First-principles data

Within DFT-r2SCAN, ReIr3 (P63/mmc) is found to have a modulus of rigidity (Hill average) of 175.3 GPa, an E_Hill of 457.5 GPa, an elastic stiffness constant C11 of 671.4 GPa, an elastic stiffness constant C12 of 236.0 GPa, an elastic stiffness constant C13 of 246.2 GPa and an elastic stiffness constant C33 of 727.0 GPa.
Within PET-OMat-S (machine-learned potential), CoAu6 (R-3m) is found to have a modulus of rigidity (Hill average) of 6.61 GPa, an E_Hill of 19.51 GPa, an elastic stiffness constant C11 of 162.1 GPa, an elastic stiffness constant C12 of 139.0 GPa, an elastic stiffness constant C13 of 113.9 GPa and an elastic stiffness constant C33 of 147.4 GPa.
the Mn-Rh-Ni compound MnRh₅Ni₂ (I4/mmm, #139) was studied in PET-OMat-S (machine-learned potential), where its modulus of rigidity (Hill average) equals 103.1 GPa, its E_Hill equals 242.0 GPa, its elastic stiffness constant C11 equals 205.1 GPa, its elastic stiffness constant C12 equals 54.51 GPa, its elastic stiffness constant C13 equals 93.62 GPa and its elastic stiffness constant C33 equals 227.8 GPa.
Within DFT-PBEsol, ScInGaAlO6 (R3) is found to have a modulus of rigidity (Hill average) of 81.51 GPa, an E_Hill of 205.6 GPa, an elastic stiffness constant C11 of 338.6 GPa, an elastic stiffness constant C12 of 161.0 GPa and an elastic stiffness constant C13 of 57.72 GPa.